Simulation summary

[DFT (PBE)] As2Ga3P (P3m1), +2.25% [0001]/[1-100] shear strain: conduction-band effective mass = 0.04 m_e